Computed values

Within r2SCAN+SOC, the (10-10) surface of Zr3Ti3SiAs2 (P-62m) (12.0 Å film) is found to have a work function of 3.63 eV.
the (10-10) Y6FeSn2 surface (P-62m, #189) (slab thickness = 20.9 Å) was studied in HSE06, where its net moment equals 0.12 μB/atom.
Within BEEF-vdW, neutral sulfur on the molybdenum site (S_Mo) (site 1 of 2) in VMo2NbS8 (Cm, #8) (24-site supercell) is found to have a density of states within about 0.4 eV of the Fermi level of 0.468 states/eV per atom.
Within LDA, TiNbAu8 (P4/m, #83) is found to have a net moment of 0.00 μB/atom.